First-principles data

We ran r2SCAN+rVV10 on HgSb4S8 [C2/c] and found that its theoretical minimum direct band gap with spin-orbit coupling is 1.37 eV.
We ran r2SCAN with spin–orbit coupling on beryllium telluride (BeTe) [R-3m] and found that its VB spin splitting is 0.00 meV, its valence-band spin-splitting strength αv is 0.00 eV Å, its energy separation of the spin-split conduction bands is 0.00 meV and its CB spin-splitting coefficient α is 0.00 eV Å.
When BaSrAg2Bi2 [P-3m1] is calculated with r2SCAN+rVV10, the magnitude of the Sr quadrupole coupling constant is 3.18 MHz, the highest nuclear quadrupole resonance frequency of strontium is 0.530 MHz, the silver electric field gradient (Vzz) is 14.1 ×10²¹ V/m², the electric field gradient asymmetry η at the silver nucleus is 0.00, the bismuth electric field gradient (Vzz) is -32.6 ×10²¹ V/m² and the electric field gradient asymmetry η at the bismuth nucleus is 0.00.
We ran DFT (r2SCAN) on K2SrBe2Cl8 [R-3m] and found that its DOS effective mass md* of the conduction band is 0.55 m_0, its 300 K effective density of conduction-band states NC is 1e+19 cm⁻³, its CB1–CB2 separation is 1.05 eV, its valence-band hole effective mass is 4.2 m_0, its effective hole mass for density of states calculations is 6.3 m_0 and its effective valence band density of states (300 K) is 4e+20 cm⁻³.
We ran DFT (r2SCAN) on intermetallic Fe3NiAl4 [P4/mmm] and found that its elastic shear modulus is 81.3 GPa, its Young's modulus (Y) is 205 GPa, its Poisson coefficient is 0.26, its theoretical density is 5.52 g/cm³, its bulk modulus (K) is 143 GPa and its elastic anisotropy (universal index) is 1.3.
When the lithium tin selenide Li4SnSe4 [Pnma] is calculated with DFT (r2SCAN), the energy above hull (E_hull) is 0.0 meV atom⁻¹, the cohesive energy Ec is 3.31 eV atom⁻¹, the theoretical density is 3.71 g/cm³ and the formation energy per atom including spin-orbit coupling is -1.118 eV atom⁻¹. When it is measured, the density is 3.791 g/cm³ (orthorhombic, single crystal, calculated from X-ray cell).
When the yttrium hafnium phosphide YHf2P3 [Immm] is calculated with DFT (r2SCAN), the absorptive part of the interband relative permittivity at 0.5 eV is 28, the absorptive part of the interband relative permittivity at 0.75 eV is 30, the absorptive part of the interband relative permittivity at 1 eV is 11, the absorptive part of the interband relative permittivity at 1.25 eV is 6.4, the absorptive part of the interband relative permittivity at 1.5 eV is 5.6 and the absorptive part of the interband relative permittivity at 2 eV is 6.0.
We ran DFT (r2SCAN) on Mg2Ag3Zn3 [Pmmm] and found that its minimum Zn–Zn interatomic distance is 2.76 Å, its shortest Ag–Zn bond length is 2.78 Å and its shortest Mg–Ag bond length is 2.78 Å.
We ran DFT (r2SCAN) on Rb2ReO2F4 [Cmc21] and found that its me* is 21.00 m_0.
We ran DFT (r2SCAN) on Ag2SeCl [P21/c] and found that its electron mass 5° off the [10−1] direction is 0.51 m_0, its effective electron mass in the b direction is 0.88 m_0 and its electron mass 4° off the [101] direction is 3.3 m_0.
When calcioaravaipaite (Ca2PbAlF9) is calculated with r2SCAN+rVV10, the average Bader volume of Ca is 11.1 Å^3, the average Bader volume of Pb is 21.1 Å^3, the average Bader volume of Al is 3.0 Å^3 and the average Bader volume of F is 13.6 Å^3.
We ran r2SCAN+rVV10 on C8H6N2O [P21/c] and found that its formation enthalpy is -0.09 eV atom⁻¹.
We ran DFT (r2SCAN) on intermetallic SrMgAl [Imma] and found that its energy width ΔE of the hyperbolic window is 0.00 eV and its mean imaginary dielectric constant ε₂ due to interband transitions at wavelengths of 800 to 2500 nm is 35.
We ran DFT (r2SCAN) on SrPd2B2C [I4/mmm] and found that its bare plasma frequency ωpl is 3.78 eV, its Fermi velocity vF (rms) is 5.36 ×10⁵ m/s, its interconnect figure of merit ρλ is 21.2 ×10⁻¹⁶ Ω m², its lowest Drude plasma frequency is 3.66 eV, its ħω_p (max) is 3.83 eV and its resistivity–mean free path product along the best axis is 19.2 ×10⁻¹⁶ Ω m².
We ran DFT (r2SCAN) on Rb3Hg2Br5Cl2 [I4/mmm] and found that its r²SCAN energy gap without spin-orbit interaction is 0.30 eV.
We ran r2SCAN+rVV10 on kesterite Ag2ZnSnTe4 and found that its tellurium electric field gradient (Vzz) is 40.5 ×10²¹ V/m² and its electric field gradient asymmetry η at the tellurium nucleus is 0.35.